Experimentally, TiSi2 (Cmcm) has a band gap of 0 eV (C49, metallic, no gap). Calculations on C49 TiSi2 in Cmcm with HISS yield a calculated band gap of 0.00 eV.